Simulation summary

1. TlInGaI₃ (P2₁/m, no. 11), (102) surface plane: r²SCAN+rVV10 (remark: perhaps lowered by a distortion) E_surf 0.27 J/m²
2. ZrTi3Ta16N24 (P312), (11-21) surface: r2SCAN E_surf 2.51 J/m²
3. Cu2GaBS4 (I-4), (110) surface: r2SCAN E_surf 0.48 J/m²
4. La₁₃Bi₁₁O₂₄Se₁₂ (Amm2, no. 38), (102) surface plane: r2SCAN (remark: may be polar) E_surf 0.89 J/m²
5. BiMg₂AlTe₂ (P3m1, no. 156), (10-10) surface plane: r²SCAN+rVV10 E_surf 0.61 J/m²
6. OsIr2Al2Ge5 (I4/mmm), (321) surface: r2SCAN E_surf 1.43 J/m²
7. MgZnSc₆Ti₈N₁₆ (Pmm2, no. 25), (010) surface plane: r2SCAN E_surf 1.28 J/m²
8. MgAgP (F-43m, no. 216), (211) surface plane: r2SCAN E_surf 0.88 J/m²
9. Mg2CdTe3 (Imm2), (132) surface: r²SCAN+rVV10 E_surf 0.44 J/m²
10. Si₁₂C₁₃P (I-4, no. 82), (320) surface plane: r2SCAN E_surf 2.92 J/m²
11. TaPdPt₂ (Pmmn, no. 59), (101) surface plane: r2SCAN E_surf 2.36 J/m²
12. AgGaSi2P4 (I-4), (103) surface: r²SCAN+rVV10 E_surf 1.02 J/m²
13. Ca₄Ta₃NbN₈ (P2/m, no. 10), (10-1) surface plane: r2SCAN E_surf 1.05 J/m²
14. LiGaGe₂Si₅As₂ (P31m, no. 157), (2-1-17) surface plane: r²SCAN+rVV10 (remark: perhaps lowered by a distortion) E_surf 1.23 J/m²
15. Rh2PdIn3Ge4 (I4/mmm), (112) surface: r2SCAN E_surf 0.94 J/m²
16. InAlTe2 (I-42d), (213) surface: r²SCAN+rVV10 E_surf 0.33 J/m²
17. Hf₂O (Pnnm, no. 58), (100) surface plane: r2SCAN E_surf 1.91 J/m²
18. Ti₈C₅ (R-3m, no. 166), (0001) surface plane: r2SCAN E_surf 2.59 J/m²
19. BeCdZn₂P₄ (Pc, no. 7), (100) surface plane: r2SCAN E_surf 0.62 J/m²
20. ZnGaGeN₃ (Cc, no. 9), (110) surface plane: r2SCAN (remark: may be polar) E_surf 1.89 J/m²
21. Cu2MgTe2 (Fdd2), (011) surface: r2SCAN (remark: perhaps lowered by a distortion) E_surf 0.32 J/m²
22. Cd₂GaAsS₂ (P3m1, no. 156), (11-20) surface plane: r²SCAN+rVV10 E_surf 0.63 J/m²
23. Sc₂VC₂ (P-3m1, no. 164), (10-13) surface plane: r2SCAN E_surf 1.35 J/m²
24. Cr₄CN₃ (P-6m2, no. 187), (21-31) surface plane: r2SCAN E_surf 2.36 J/m²
25. TiSi₃C₄ (P3m1, no. 156), (11-20) surface plane: r2SCAN E_surf 2.60 J/m²
26. scandium monosilicide (ScSi) (Pnma, no. 62), (210) surface plane: r2SCAN E_surf 1.28 J/m²
27. NiWSe₂Cl₂ (P3m1, no. 156), (01-13) surface plane: r²SCAN+rVV10 (remark: may be polar) E_surf 0.80 J/m²
28. Y₃BiMgSe₃ (Pm-3m, no. 221), (100) surface plane: r²SCAN+rVV10 E_surf 0.50 J/m²
29. FrPbAt₃ (R-3c, no. 167), (20-25) surface plane: r²SCAN+rVV10 E_surf 0.23 J/m²
30. Ce₃Be₃Al₂O₁₂ (Ia-3d, no. 230), (100) surface plane: r2SCAN (remark: may be polar) E_surf 1.46 J/m²
31. iridium trioxide (IrO₃) (R-3c, no. 167), (11-20) surface plane: r2SCAN E_surf 0.95 J/m²
32. Hf2Au3 (I4/mmm), (105) surface: r²SCAN+rVV10 E_surf 1.96 J/m²